Computed values

crystal, symmetry, theory, result
La3Pd7Ge2, I4/mmm, r²SCAN, shortest Pd–Ge bond length 2.48 Å; shortest La–Pd bond length 2.95 Å
P3-VNaS₂, -, r²SCAN, shortest V–S bond length 2.46 Å; shortest Na–S bond length 2.83 Å
strontium nitride fluoride, "R3̄m, #166", r²SCAN, shortest Sr–N bond length 2.57 Å; shortest Sr–F bond length 2.76 Å
PtZn₂Li₃O₆, "C2/m, #12", r²SCAN, shortest Pt–O bond length 1.99 Å; shortest Zn–O bond length 2.10 Å; shortest Li–O bond length 2.11 Å
MgYb₂Se₄ spinel, -, r2SCAN+rVV10, shortest Mg–Se bond length 2.57 Å; shortest Yb–Se bond length 2.82 Å
CuRu₅Y₆, "Cmmm, #65", r²SCAN, shortest Y–Ru bond length 2.92 Å; shortest Y–Cu bond length 2.97 Å
V₂GeN, "R3̄m, #166", r²SCAN, shortest V–N bond length 2.03 Å; shortest V–Ge bond length 2.69 Å
C₁₇H₁₄ClNO, "P2₁, #4", r2SCAN+rVV10, shortest H–N bond length 1.02 Å; shortest C–H bond length 1.08 Å; smallest carbon–carbon separation d_min 1.21 Å; shortest C–O bond length 1.24 Å; shortest C–Cl bond length 1.73 Å
Ga₂NiY, "Cmcm, #63", r²SCAN, shortest Ni–Ga bond length 2.46 Å; shortest Y–Ni bond length 2.86 Å
CsCl-type CdLa, "Pm3̄m, #221", r²SCAN, shortest La–Cd bond length 3.40 Å
Y3Cu3Al8, Immm, r²SCAN, shortest Cu–Al bond length 2.46 Å; shortest Y–Cu bond length 3.08 Å; shortest Y–Al bond length 3.09 Å
Pu₂K₃Cl₈, "Cmmm, #65", r2SCAN+rVV10, shortest Pu–Cl bond length 2.88 Å; shortest K–Cl bond length 3.04 Å
PuCuBaSe₃, "Cmcm, #63", r2SCAN+rVV10, shortest Cu–Se bond length 2.45 Å; shortest Pu–Se bond length 2.86 Å; shortest Ba–Se bond length 3.24 Å
TaURb₂S₆, "R3̄m, #166", r2SCAN+rVV10, shortest Ta–S bond length 2.43 Å; shortest U–S bond length 2.58 Å; shortest Rb–S bond length 3.58 Å
PaY₂Tl₂Se₆, "C2/m, #12", r2SCAN+rVV10, shortest Pa–Se bond length 2.86 Å; shortest Y–Se bond length 2.87 Å; shortest Tl–Se bond length 3.29 Å
RbGeIBr₂, "P2₁/m, #11", r2SCAN+rVV10, shortest Ge–Br bond length 2.49 Å; shortest Ge–I bond length 2.72 Å; shortest Rb–Br bond length 3.45 Å